Simulation summary

1. ordered Hf0.5Zr0.5O2 [Pc], H–Ga defect pair (H_i–Ga_Hf), polar orthorhombic phase, Hf and Zr in alternate (001) planes, charge -1, spin 1/2, about C1 symmetry, nucleus: Hf with 7 O at 2.05 to 2.25 Å, 3.39 Å from the atom with the most spin: PBEsol on HSE06 geometries (remark: this charge is never the stable one; the isotropic part lacks core polarization) isotropic component of the ¹⁷⁷Hf hyperfine tensor 3.16 MHz, ¹⁷⁷Hf anisotropic hyperfine parameter b (A∥ = a + 2b) 0.47 MHz
2. Nb adatom on Si-precovered (9.8 per nm²), Si-terminated NbSi2(10-12), simulation cell of 1.53 nm² in the surface plane: optB88-vdW//rev-vdW-DF2 (remark: the same calculation in rev-vdW-DF2 missed its lab check on clean surfaces; the surface itself rearranges) formation energy with solid elemental Nb as reference -0.73 eV, change in adsorption energy relative to the clean surface (positive = weaker binding) -1.07 eV
3. In-Zn-O in the amorphous phase (In:Zn at. ratio 2:1), O atom (neighbours In at 2.04 Å (which has 5 O), In at 2.10 Å (5 O), In at 2.10 Å (5 O); 3.03 Å from the defect) at an O vacancy (charge +2; the missing O was bonded to 4 In and 1 Zn; nearest metals Zn at 2.3 Å, In at 2.4 Å, In at 2.4 Å, In at 2.5 Å and In at 2.8 Å), spectral broadening 1 eV, measured ZnO peak used as the energy calibration standard: r2SCAN with a full core hole (remark: not checked against measurements; a learned potential made the glass; includes a lasting rearrangement of the glass) oxygen K-edge photoabsorption cross section at peak 1 of 4 0.97 Mb, O K-edge XAS peak cross-section (peak 2 of 4) 0.64 Mb, σ_abs at the 3rd of 4 O K-edge peaks 0.74 Mb, absolute height of the 4th of 4 oxygen K-edge XAS peaks 0.32 Mb
4. Rh(CO)2(ads) → Rh(CO)(ads) + CO(ads) on RhAl(110) (Al/Rh termination, Al precoverage 11.9 nm⁻²), simulation cell of 1.01 nm² in the surface plane: RPBE//rev-vdW-DF2 (remark: this method puts whole depositions too far uphill; the surface itself rearranges) ΔE_r (each adsorbed species calculated separately) 0.14 eV
5. otherwise bare AlN(0001) with a 2x2 array of Al adatoms, reaction Si2H6(g) → SiH3* + SiH3* (dissociative adsorption; SiH3 goes to the Al adatom and SiH3 to the Al rest atom) at an adatom and the nearest rest atom (bare Al and bare Al), periodic cell with a 1.00 nm² cross section: r2SCAN+rVV10 (remark: this method missed its lab check on barriers; one fragment hasn't reached its own site; other bonds change too; the product isn't quite the equation's; the saddle may be that of another motion) activation barrier for the reverse reaction 1.06 eV
6. inward N diffusion at stepped Mo(321), adsorbed nitrogen at 10.8 atoms per nm² (6 per cell), only the most loosely bound atom leaving the adlayer, from its most favorable surface site to its most favorable site at most 2.15 Å below the surface: r2SCAN+rVV10 + harmonic transition-state theory on rescaled rev-vdW-DF2 geometries and vibrations (remark: not checked against measurements; a whole plane shifted sideways, so it may depend on the slab's size) log10 of the rate coefficient in 1/s at 200 °C -10.0, log10 of the rate coefficient in 1/s at 300 °C -6.0, log10 of the rate coefficient in 1/s at 400 °C -3.1
7. amorphous In-Ga-Zn oxide (In:Ga:Zn = 3:2:1), O atom (neighbours Ga at 1.87 Å (which has 4 O), Zn at 1.95 Å (4 O), In at 2.07 Å (4 O); 3.2 Å from the defect) at an O vacancy (charge +2; the missing O was bonded to 1 In and 2 Ga; nearest metals In at 1.9 Å, Ga at 2.2 Å, Ga at 2.7 Å, Ga at 3.4 Å and Ga at 3.5 Å), 1 eV broadening, energy scale calibrated to ZnO's measured peak: LAK with a full core hole on r2SCAN geometries (remark: such values missed their lab check; a learned potential made the glass; includes a lasting rearrangement of the glass) onset energy of the oxygen K-edge NEXAFS spectrum at the 0.25 Mb level 532.27 eV, O K-edge XAS centroid (528–548 eV) 538.37 eV, O K-edge XANES peak energy (peak 1 of 2) 534.0 eV, O K-edge absorption peak energy (2nd of 2 peaks) 544.7 eV
8. reaction H2O* → OH* + H* on Ir(111) precovered with 1.9 hfac per nm², 1.61 nm² cell, hfac: hexafluoroacetylacetonate: RPBE//rev-vdW-DF2 (remark: the layer rearranges into a higher form than its reference, and a lower one may exist; the clean surface's cell may differ in width) transition-state energy relative to that on the clean surface, both referenced to the gas phase 0.36 eV